Calculations on PaSO [No. 216] with MACE-MPA-0 (machine-learned potential) (remark: doubtful: the cell and its end members may not have kept one structure) yield an excess enthalpy over a mechanical mixture of Fm3̄m PaO₂ and Fm3̄m PaS₂ of 471.0 meV atom⁻¹.